Calculated properties

[DD-r²SCAN] m-zirconia, pair made of hydrogen at an interstitial site and an oxygen interstitial (H_i–O_i), most stable configuration of each charge state (remark: not checked against measurements): minimum principal component of the elastic dipole tensor, charge state -1, Fermi level at the valence band maximum (positive for expansion) = 3.2 eV, intermediate principal double-force moment of the defect (elastic dipole, positive = expansive), charge -1, Fermi level at the top of the valence band = 5.4 eV, highest principal component of the elastic dipole tensor, P_max (charge state -1, Fermi level at the valence band maximum, positive for expansion of the host) = 10.3 eV
[DFT-r2SCAN] baddeleyite-type hafnium oxide, pair made of carbon at the oxygen position and hydrogen at an interstitial site (C_O–H_i), most stable configuration of each charge state (remark: not checked against measurements): minimum principal component of the elastic dipole tensor, charge state +3, Fermi level at the valence band maximum (positive for expansion) = -1.2 eV, intermediate principal double-force moment of the defect (elastic dipole, positive = expansive), charge +3, Fermi level at the top of the valence band = 8.7 eV, highest principal component of the elastic dipole tensor, P_max (charge state +3, Fermi level at the valence band maximum, positive for expansion of the host) = 14.5 eV
[RPBE] hcp cobalt [P6_3/mmc], silicon-vacancy complex (Si_Co–V_Co), in the lowest-lying minimum on its diffusion path (remark: a rival form or path lies close; this method missed its lab check): lowest principal value of the force dipole tensor (positive when it dilates the crystal) = -4.6 eV, second-largest principal component of the elastic dipole tensor (positive if the defect expands the lattice) = -4.5 eV, elastic dipole tensor, max. principal value (> 0 for expansion) = -3.0 eV
[DFT-HSE06] AlN (aluminum nitride), palladium at an interstitial site (Pd_i), in the lowest-lying minimum on its diffusion path (remark: not checked against measurements): lowest eigenvalue of the elastic dipole tensor in charge state 0 (positive for lattice expansion) = 20.0 eV, middle principal value of the elastic dipole tensor Pij at q = 0 (positive = expands the crystal) = 21.3 eV, P1 in the 0 charge state (elastic dipole principal values ordered P1 ≥ P2 ≥ P3, positive for dilatation of the crystal) = 25.7 eV
[DFT-PBEsol] bixbyite indium oxide, pair made of calcium at the indium position and a vacancy on the indium sublattice (Ca_In–V_In), in the lowest-lying minimum on its diffusion path (remark: the pair may not be bound; a rival form or path lies close; not checked against measurements): minimum principal component of the elastic dipole tensor, charge state -4, Fermi level at the valence band maximum (positive for expansion) = 12.0 eV, intermediate principal double-force moment of the defect (elastic dipole, positive = expansive), charge -4, Fermi level at the top of the valence band = 13.5 eV, highest principal component of the elastic dipole tensor, P_max (charge state -4, Fermi level at the valence band maximum, positive for expansion of the host) = 19.6 eV
[RPBE] Ru (ruthenium), oxygen at an interstitial site (O_i), in the lowest-lying minimum on its diffusion path (remark: the same calculation in PBEsol missed its lab check): lowest principal value of the force dipole tensor (positive when it dilates the crystal) = 17.5 eV, second-largest principal component of the elastic dipole tensor (positive if the defect expands the lattice) = 17.5 eV, elastic dipole tensor, max. principal value (> 0 for expansion) = 30.3 eV
[DD-r²SCAN] Si (silicon), scandium at an interstitial site (Sc_i), most stable configuration of each charge state: minimum principal component of the elastic dipole tensor, charge state +2, Fermi level at the valence band maximum (positive for expansion) = 9.6 eV, intermediate principal double-force moment of the defect (elastic dipole, positive = expansive), charge +2, Fermi level at the top of the valence band = 10.2 eV, highest principal component of the elastic dipole tensor, P_max (charge state +2, Fermi level at the valence band maximum, positive for expansion of the host) = 10.2 eV
[DFT-r2SCAN] cubic Y2O3 [Ia-3], N on O's site, in its lowest form at each charge (remark: not checked against measurements): minimum principal component of the elastic dipole tensor, charge state -1, Fermi level at the valence band maximum (positive for expansion) = 2.7 eV, intermediate principal double-force moment of the defect (elastic dipole, positive = expansive), charge -1, Fermi level at the top of the valence band = 3.1 eV, highest principal component of the elastic dipole tensor, P_max (charge state -1, Fermi level at the valence band maximum, positive for expansion of the host) = 5.2 eV
[DFT-HSE06] alpha-quartz SiO2 [P3221], B on Si's site, in its lowest form at each charge (remark: not checked against measurements): minimum principal component of the elastic dipole tensor, charge state -1, Fermi level at the valence band maximum (positive for expansion) = -4.2 eV, intermediate principal double-force moment of the defect (elastic dipole, positive = expansive), charge -1, Fermi level at the top of the valence band = -4.0 eV, highest principal component of the elastic dipole tensor, P_max (charge state -1, Fermi level at the valence band maximum, positive for expansion of the host) = -1.2 eV
[DFT-HSE06] C (carbon) [Fd-3m], lithium substitutional (Li_C), most stable configuration of each charge state (remark: the spin is unsure): lowest eigenvalue of the elastic dipole tensor in charge state 0 (positive for lattice expansion) = 14.1 eV, middle principal value of the elastic dipole tensor Pij at q = 0 (positive = expands the crystal) = 16.9 eV, P1 in the 0 charge state (elastic dipole principal values ordered P1 ≥ P2 ≥ P3, positive for dilatation of the crystal) = 19.1 eV
[RPBE] B31 nickel monosilicide, gallium at the nickel position (Ga_Ni) (remark: not checked against measurements): lowest principal value of the force dipole tensor (positive when it dilates the crystal) = 5.4 eV, second-largest principal component of the elastic dipole tensor (positive if the defect expands the lattice) = 9.0 eV, elastic dipole tensor, max. principal value (> 0 for expansion) = 11.4 eV
[DFT-PBEsol] anatase titanium dioxide [I4_1/amd], indium at an interstitial site (In_i), in the lowest-lying minimum on its diffusion path (remark: not checked against measurements): minimum principal component of the elastic dipole tensor, charge state +3, Fermi level at the valence band maximum (positive for expansion) = 25.1 eV, intermediate principal double-force moment of the defect (elastic dipole, positive = expansive), charge +3, Fermi level at the top of the valence band = 34.5 eV, highest principal component of the elastic dipole tensor, P_max (charge state +3, Fermi level at the valence band maximum, positive for expansion of the host) = 35.2 eV
[DFT-HSE06] 3C-silicon carbide, iridium at the silicon position (Ir_Si), most stable configuration of each charge state (remark: not checked against measurements): lowest eigenvalue of the elastic dipole tensor in charge state 0 (positive for lattice expansion) = 6.8 eV, middle principal value of the elastic dipole tensor Pij at q = 0 (positive = expands the crystal) = 6.8 eV, P1 in the 0 charge state (elastic dipole principal values ordered P1 ≥ P2 ≥ P3, positive for dilatation of the crystal) = 11.6 eV
[DFT-HSE06] GaN (gallium nitride), sulfur at the nitrogen position (S_N), most stable configuration of each charge state (remark: not checked against measurements): minimum principal component of the elastic dipole tensor, charge state +1, Fermi level at the valence band maximum (positive for expansion) = 14.6 eV, intermediate principal double-force moment of the defect (elastic dipole, positive = expansive), charge +1, Fermi level at the top of the valence band = 16.6 eV, highest principal component of the elastic dipole tensor, P_max (charge state +1, Fermi level at the valence band maximum, positive for expansion of the host) = 16.6 eV
[DFT-HSE06] GaAs (gallium arsenide), pair made of phosphorus at the arsenic position and a vacancy on the arsenic sublattice (P_As–V_As), in the lowest-lying minimum on its diffusion path (remark: the same calculation in r2SCAN missed its lab check): minimum principal component of the elastic dipole tensor, charge state -1, Fermi level at the valence band maximum (positive for expansion) = -18.8 eV, intermediate principal double-force moment of the defect (elastic dipole, positive = expansive), charge -1, Fermi level at the top of the valence band = -18.7 eV, highest principal component of the elastic dipole tensor, P_max (charge state -1, Fermi level at the valence band maximum, positive for expansion of the host) = -4.1 eV
[DFT-r2SCAN] α-alumina, pair made of chlorine at the oxygen position and an oxygen interstitial (Cl_O–O_i), most stable configuration of each charge state (remark: not checked against measurements): minimum principal component of the elastic dipole tensor, charge state +1, Fermi level at the valence band maximum (positive for expansion) = 22.9 eV, intermediate principal double-force moment of the defect (elastic dipole, positive = expansive), charge +1, Fermi level at the top of the valence band = 37.8 eV, highest principal component of the elastic dipole tensor, P_max (charge state +1, Fermi level at the valence band maximum, positive for expansion of the host) = 43.1 eV